DFT results

Calculations on HfCp2Cl2 adsorbed on bare Cu2O(111) (coverage 0.81 per nm², intact) with r2SCAN+rVV10 (remark: partly dissociated, with a bond stretched by over 18%) yield a sum of the net atomic Bader charges over the adsorbate of 0.10 e and a change in vacuum level on adsorption of -1.03 eV.

Calculations on acac adsorbed on Mo(111) (acac: acetylacetonate) with rev-vdW-DF2 yield a Bader net charge Q<sub>ads</sub> of -1.66 e, an adsorption-induced work function shift Δφ for a surface area of 1.2 nm² per adsorbate of -0.34 eV and a highest-frequency harmonic mode of the adsorbate of 3017 cm-1.

With rev-vdW-DF2, we obtain for NH<sub>2</sub>NH(ads) on NH-precovered Ru(0001) with a NH areal density of 5.9 × 10^14 cm⁻² (supercell area of 1.02 nm²) a Bader net charge Q<sub>ads</sub> of -0.31 e, a ΔΦ<sub>ads</sub> of -0.59 eV and a highest-frequency harmonic mode of the adsorbate of 3356 cm-1.

Calculations on EtSH adsorbed on Si0.5Ge0.5(100), with OH on each dimer's Si and H on its Ge, on alternate sides of the row (coverage 0.82 × 10¹⁴ cm⁻², molecular state) with r2SCAN+rVV10 (remark: one random arrangement of the alloy) yield a sum of the net atomic Bader charges over the adsorbate of 0.06 e and a change in vacuum level on adsorption of -0.21 eV.

With r2SCAN+rVV10, we obtain for PhSH adsorbed on bare RuO2(110) (coverage 0.85 × 10¹⁴ cm⁻², molecular state) (remark: the slab's magnetism is unchecked; the slab's magnetism is probably much exaggerated; at best metastable, as a reacted form is lower in r2SCAN+rVV10) a sum of the net atomic Bader charges over the adsorbate of 0.31 e, a change in work function on adsorption (ΔΦ) of -0.87 eV and a size of the Hirshfeld-partitioned spin moment on the adsorbed species of 0.03 μ_B.

Calculations on Mo(CO)6 adsorbed on hydroxylated hexagonal La2O3(0001) with 10.0 OH per nm² (intact molecule, surface coverage 0.83 nm^-2) with r2SCAN+rVV10 (remark: one of several forms of this termination; the surface is metastable, as it has a lower form; a bond of the surface opens) yield a sum of the net atomic Bader charges over the adsorbate of -0.36 e and a change in vacuum level on adsorption of 1.69 eV.

With rev-vdW-DF2, we obtain for the RhO[CH3C(NCH3)2] adsorbate on the (111) facet of Rh (Me-amd: N,N'-dimethylacetamidinate) a Bader net charge Q<sub>ads</sub> of -0.75 e, an adsorption-induced work function shift Δφ for a surface area of 1.01 nm² per adsorbate of -1.28 eV and a highest-frequency harmonic mode of the adsorbate of 3024 cm-1.

With r2SCAN+rVV10, we obtain for Cl<sub>2</sub>/a-SiO<sub>2</sub> with 4.1 surface OH groups per nm² (coverage 0.69 × 10¹⁴ cm⁻², molecular state) (remark: one small patch, and a learned potential made the glass; the surface is metastable, as it has a lower form) a sum of the net atomic Bader charges over the adsorbate of 0.00 e and a change in vacuum level on adsorption of 0.04 eV.

With rev-vdW-DF2, we obtain for cyclo[C(CH2CH3)(SiH)CHCHCHCH] adsorbed on Si-terminated IrSi(011) (axes b < a < c) a Bader net charge Q<sub>ads</sub> of -0.47 e, an adsorption-induced work function shift Δφ for a surface area of 1.57 nm² per adsorbate of -0.55 eV and a highest-frequency harmonic mode of the adsorbate of 3106 cm-1.

Calculations on Ni(iPr-amd) adsorbed on Ni/Si-terminated NiSi(111) (iPr-amd: N,N'-diisopropylacetamidinate) with rev-vdW-DF2 yield a Bader net charge Q<sub>ads</sub> of -0.81 e, an adsorption-induced work function shift Δφ for a surface area of 1.54 nm² per adsorbate of -0.99 eV and a highest-frequency harmonic mode of the adsorbate of 3145 cm-1.

Calculations on BBB/RhAl(110) with mixed Al/Rh termination with rev-vdW-DF2 yield a Bader net charge Q<sub>ads</sub> of -0.98 e, an adsorption-induced work function shift Δφ for a surface area of 1.01 nm² per adsorbate of 0.10 eV and a highest-frequency harmonic mode of the adsorbate of 1117 cm-1.

With r2SCAN+rVV10, we obtain for octafluorocyclobutane adsorbed on Si(100)-(2×1), with one Cl on each dimer atom (coverage 0.85 × 10¹⁴ cm⁻², molecular state) a sum of the net atomic Bader charges over the adsorbate of -0.02 e and a change in vacuum level on adsorption of -0.02 eV.

With rev-vdW-DF2, we obtain for Hf(NH2)I4 adsorbed on Hf/N-terminated HfN(100) (remark: the program warned about an electronic state) a Bader net charge Q<sub>ads</sub> of -1.08 e, an adsorption-induced work function shift Δφ for a surface area of 1.03 nm² per adsorbate of 1.89 eV and a highest-frequency harmonic mode of the adsorbate of 3401 cm-1.

With r2SCAN+rVV10, we obtain for CoCp(CO)2 adsorbed on hydroxylated bixbyite Y2O3(111), with 3.1 bridging OH per nm² (coverage 0.52 × 10¹⁴ cm⁻², molecular state) (remark: a bond of the surface opens) a sum of the net atomic Bader charges over the adsorbate of -0.32 e and a change in vacuum level on adsorption of 0.51 eV.

With rev-vdW-DF2, we obtain for atomic Mo adsorbed on Mo/N-terminated β-Mo2N(001) a Bader net charge Q<sub>ads</sub> of -0.07 e, an adsorption-induced work function shift Δφ for a surface area of 1.08 nm² per adsorbate of -0.25 eV and a highest-frequency harmonic mode of the adsorbate of 172 cm-1.

Calculations on C2H6 adsorbed on β-Si3N4(0001) with 6.0 F and 6.0 NH per nm² (coverage 0.67 per nm², intact) with r2SCAN+rVV10 yield a sum of the net atomic Bader charges over the adsorbate of 0.02 e and a change in vacuum level on adsorption of -0.08 eV.

Calculations on CH3OH adsorbed on Ir(111) precovered with 7.8 Cl per nm² (1.03 nm² cell) with rev-vdW-DF2 (remark: the layer rearranges into a higher form than its reference, and a lower one may exist; the search may have missed a lower arrangement of the layer) yield a Bader net charge Q<sub>ads</sub> of 0.13 e, a ΔΦ<sub>ads</sub> of -0.56 eV and a highest-frequency harmonic mode of the adsorbate of 3085 cm-1.

With r2SCAN+rVV10, we obtain for (3-dimethylaminopropyl)dimethylindium adsorbed on bare amorphous InGaZnO4 (coverage 0.86 × 10¹⁴ cm⁻², molecular state) (remark: partly dissociated, with a bond stretched by over 18%; one small patch, and a learned potential made the glass; at best metastable, as a reacted form is lower in r2SCAN+rVV10) a sum of the net atomic Bader charges over the adsorbate of 0.34 e and a change in vacuum level on adsorption of -2.02 eV.

With r2SCAN+rVV10, we obtain for atomic Br adsorbed on hydroxylated monoclinic HfO2(-111), with 2.3 terminal OH and 2.3 bridging OH per nm² (0.76/nm² coverage) a sum of the net atomic Bader charges over the adsorbate of -0.28 e, a change in vacuum level on adsorption of 0.19 eV and a size of the Hirshfeld-partitioned spin moment on the adsorbed species of 0.55 μ_B.

With r2SCAN+rVV10, we obtain for dicobalt hexacarbonyl tert-butylacetylene adsorbed on a free sheet of graphene (coverage 0.77 × 10¹⁴ cm⁻², molecular state) a sum of the net atomic Bader charges over the adsorbate of -0.03 e and a change in work function on adsorption (ΔΦ) of 0.27 eV.

With r2SCAN+rVV10, we obtain for P(OEt)3 adsorbed on bare Cu(111) (coverage 0.67 × 10¹⁴ cm⁻², molecular state) a sum of the net atomic Bader charges over the adsorbate of 0.10 e and a change in work function on adsorption (ΔΦ) of -1.14 eV.

Calculations on RhCl3 adsorbed on Si-terminated MnP-type RhSi(011) (axes b < a < c) precovered with 3.8 N(CH3)2 per nm² (supercell area of 1.58 nm²) with rev-vdW-DF2 (remark: the layer rearranges into a higher form than its reference, and a lower one may exist; an adsorbed state may be short-lived; it may split as it lands) yield a Bader net charge Q<sub>ads</sub> of -1.41 e, a ΔΦ<sub>ads</sub> of 0.69 eV and a highest-frequency harmonic mode of the adsorbate of 317 cm-1.

With rev-vdW-DF2, we obtain for Ti(NH<sub>3</sub>)I/TiN(100) with mixed N/Ti termination a Bader net charge Q<sub>ads</sub> of 0.38 e, an adsorption-induced work function shift Δφ for a surface area of 1.07 nm² per adsorbate of -0.15 eV and a highest-frequency harmonic mode of the adsorbate of 3405 cm-1.

Calculations on SiClCH3 on the Si-terminated (111) surface of CoSi2 with rev-vdW-DF2 yield a Bader net charge Q<sub>ads</sub> of 0.15 e, an adsorption-induced work function shift Δφ for a surface area of 1.12 nm² per adsorbate of -0.24 eV and a highest-frequency harmonic mode of the adsorbate of 3034 cm-1.

With r2SCAN+rVV10, we obtain for dicobalt hexacarbonyl tert-butylacetylene adsorbed on a free monolayer of WSe2 (coverage 0.66 × 10¹⁴ cm⁻², molecular state) a sum of the net atomic Bader charges over the adsorbate of -0.06 e and a change in vacuum level on adsorption of 0.17 eV.

Calculations on imidazole adsorbed on bare θ-TaN(0001), ending in Ta (coverage 1.12 per nm², intact) with r2SCAN+rVV10 (remark: the surface is metastable, as it has a lower form) yield a sum of the net atomic Bader charges over the adsorbate of -1.68 e and a change in work function on adsorption (ΔΦ) of -1.17 eV.

Calculations on atomic Cl adsorbed on GaN(0001), with H on three in four of the top Ga atoms (0.95/nm² coverage) with r2SCAN+rVV10 (remark: a self-trapped state could be lower; the gap nearly closes, so it's sensitive to the cell and method; the slab has an unscreened polarization field; at best metastable, as a reacted form is lower in r2SCAN+rVV10) yield a sum of the net atomic Bader charges over the adsorbate of -0.60 e, a change in vacuum level on adsorption of 0.47 eV and a size of the Hirshfeld-partitioned spin moment on the adsorbed species of 0.02 μ_B.

With rev-vdW-DF2, we obtain for atomic C adsorbed on Si-terminated hexagonal MoSi2(10-11) a Bader net charge Q<sub>ads</sub> of -2.34 e, an adsorption-induced work function shift Δφ for a surface area of 1.07 nm² per adsorbate of -0.19 eV and a highest-frequency harmonic mode of the adsorbate of 742 cm-1.

With rev-vdW-DF2, we obtain for HCO adspecies on the Si termination of C54 TiSi<sub>2</sub>(111) (remark: some starts fell apart, so it may be short-lived) a Bader net charge Q<sub>ads</sub> of -1.73 e, an adsorption-induced work function shift Δφ for a surface area of 1.36 nm² per adsorbate of -0.05 eV and a highest-frequency harmonic mode of the adsorbate of 3049 cm-1.

With rev-vdW-DF2, we obtain for SiHBr<sub>2</sub> on Si-terminated TiSi(210) (b < c < a setting) a Bader net charge Q<sub>ads</sub> of -0.69 e, an adsorption-induced work function shift Δφ for a surface area of 0.97 nm² per adsorbate of 0.21 eV and a highest-frequency harmonic mode of the adsorbate of 2057 cm-1.

With rev-vdW-DF2, we obtain for B2 adspecies on the Al termination of Al<sub>3</sub>Ti(110) a Bader net charge Q<sub>ads</sub> of -3.37 e, an adsorption-induced work function shift Δφ for a surface area of 1.4 nm² per adsorbate of 0.03 eV and a highest-frequency harmonic mode of the adsorbate of 847 cm-1.

Calculations on SiMe2(NMe2)2 adsorbed on bare Co(0001) (coverage 1.19 × 10¹⁴ cm⁻², molecular state) with r2SCAN+rVV10 yield a sum of the net atomic Bader charges over the adsorbate of -0.02 e, a change in work function on adsorption (ΔΦ) of -2.13 eV and a size of the Hirshfeld-partitioned spin moment on the adsorbed species of 0.13 μ_B.